Computed values

Calculations on Sn₂SiGeO₈ (Pmmm) (-0.5% isotropic strain within the (001) plane) with HSE06@PBE yield a calculated band gap of 2.99 eV.
Calculations on tetragonal lead titanium oxide (pressurized to 2.5 GPa) with PBE0 yield a calculated band gap of 3.51 eV.